Simulation summary

[HSE06+D3(BJ)] interstitial hydrogen close to the interface of a-Al2O3 on 1L WSe2, interface 2, 0.4 Å deep in monolayer WSe2, binds 1 O when in charge state +1 and 1 Al when in charge state -1 (remark: one site in one model; a charge may be bound only by the small cell; this method missed its lab check): isotropic hyperfine coupling constant A_iso of the 183W nucleus with the most spin density, charge state 0 = 35.5 MHz